Within binary-encounter-Bethe (BEB) theory on G0W0 levels//ωB97X-D3(BJ), gaseous COCl2 (name: carbonyl chloride) (remark: not checked against measurements) is found to have a total electron-impact ionization cross section at 100 eV of 9.14 Å², a total electron-impact ionization cross section at 200 eV of 7.38 Å², a total electron-impact ionization cross section at 500 eV of 4.38 Å² and a total electron-impact ionization cross section at 1000 eV of 2.66 Å². Within binary-encounter-Bethe (BEB) theory on G0W0 levels//ωB97X-D3(BJ), gaseous TaCl4(OAc) (name: (acetato)tetrachlorotantalum) (remark: not checked against measurements) is found to have a total electron-impact ionization cross section at 100 eV of 24.4 Å², a total electron-impact ionization cross section at 200 eV of 19.5 Å², a total electron-impact ionization cross section at 500 eV of 11.5 Å² and a total electron-impact ionization cross section at 1000 eV of 6.96 Å². gaseous FeOCl2 (name: dichlorooxoiron) was studied in binary-encounter-Bethe (BEB) theory on G0W0 levels//ωB97X-D3(BJ) (remark: not checked against measurements), where its total electron-impact ionization cross section at 100 eV equals 11.0 Å², its total electron-impact ionization cross section at 200 eV equals 9.15 Å², its total electron-impact ionization cross section at 500 eV equals 5.66 Å² and its total electron-impact ionization cross section at 1000 eV equals 3.52 Å². Within binary-encounter-Bethe (BEB) theory on G0W0 levels//ωB97X-D3(BJ), gaseous ScCl3(thf) (name: trichloro(tetrahydrofuran)scandium) (remark: not checked against measurements) is found to have a total electron-impact ionization cross section at 100 eV of 25.0 Å², a total electron-impact ionization cross section at 200 eV of 19.7 Å², a total electron-impact ionization cross section at 500 eV of 11.5 Å² and a total electron-impact ionization cross section at 1000 eV of 6.95 Å².